Calculated properties

[r2SCAN meta-GGA] N incorporated in place of trivalent Si (bonded to three C) near the interface between SiO₂ and basal-plane 4H-SiC, distance from interface 1 0.8 Å, within 4H-SiC, (0001) Si-face in contact with SiO₂ (remark: one site in one model; not checked against measurements): passivation reaction energy (negative if exothermic) exchanging atoms with N2 molecules and Si (Fermi level at mid-gap of 4H-SiC) = 2.99 eV
[HSE06 hybrid DFT] Si₄O₅N₂ on (001)-oriented Si, Si dangling bond (backed by three Si, a model of the Pb1 centre) with N in place of the Si near the interface, at a depth of 1.1 Å in the Si from interface 2 (remark: one site in one model; not checked against measurements): passivation reaction energy (negative if exothermic) exchanging atoms with N2 molecules and Si (Fermi level at mid-gap of Si) = -1.54 eV